Calculated properties

compound, symmetry, system, functional, remark, formation enthalpy [eV/atom]
PdV4, #69, -, DFT-PBEsol, -, -0.09
Cu2AuIn4, C2/m, -, SevenNet-l3i5 (machine-learned potential), -, -0.07
MgZn5S3Te3, P3m1, -, DFT (LDA), doubtful: it includes the strain energy of another functional's geometry, -0.69
ZrSO, #62, -, rVV10, -, -2.60
Cu4KRbCs6P4, #8, -, DFT-r2SCAN, doubtful: it includes the strain energy of another functional's geometry, -0.39
CdAu2SiSe4, #121, -, rSCAN, -, -0.28
Pt4IrNi3, #139, -, DFT-PBEsol, -, -0.03
Co6RhPt3, #156, -, DFT-r2SCAN, doubtful: it includes the strain energy of another functional's geometry, -0.01
Cd3HgSe2Te2, #156, -, r²SCAN+D3(BJ), doubtful: it includes the strain energy of another functional's geometry, -0.52
Rh2CuAl3, P4/mmm, -, DFT-PBEsol, -, -0.81
GaAg3Ca2, #166, -, BEEF-vdW, -, -0.30
RuCaSi3, #65, -, PET-OMat-S (machine-learned potential), -, -0.39
PtSrP6, #12, -, RPA@r²SCAN, -, -0.49
HgCd2SnS4, #121, -, DFT-PBEsol, -, -0.37
Al2Ru5Ti3, #123, -, AM05, doubtful: it includes the strain energy of another functional's geometry, -0.73
Ga4GeSb2Te, #8, -, DFT-r2SCAN, -, -0.20
Ba2LiAg3Sn4, P-4m2, -, DFT-PBEsol, -, -0.45
AlTaHf, #194, -, PET-OMAD-S (machine-learned potential), -, -0.22
ordered Ta1.5Nb0.5Ru, #12, -, MACE-MPA-0 (machine-learned potential), -, -0.28
Al2CrNb3C2, #156, -, AM05, doubtful: it includes the strain energy of another functional's geometry, -0.46
Re2Ta2STe7, #156, -, r²SCAN+rVV10, -, -0.22
InAl2, P-3m1, -, DFT-PBEsol, -, 0.13
CrTi2HfC4, #12, -, DFT-r2SCAN, -, -0.72
Zn4Ru2La3, #12, -, DFT (LDA), doubtful: it includes the strain energy of another functional's geometry, -0.23
Al3Ni2Ru4Ti3, #156, -, DFT-r2SCAN, -, -0.81
PbLaCsF6, #150, "P3 ordering, 40% unlike pairs", DFT-PBEsol, -, -3.23
Zn2AgMgTe4, #40, -, r²SCAN+SOC, -, -0.50
Bi2ZnHf6, #189, -, DFT-HSE06, -, -0.26
Pt3OsY2Si4, #115, -, DFT-PBEsol, -, -1.08
SrRbCl3, #148, -, mBEEF, doubtful: it includes the strain energy of another functional's geometry, -2.61
PdCo2Fe3, #164, -, revTPSS, doubtful: it includes the strain energy of another functional's geometry, 0.03
HfZrSnTe6, P3m1, -, TPSS, doubtful: it includes the strain energy of another functional's geometry, -0.62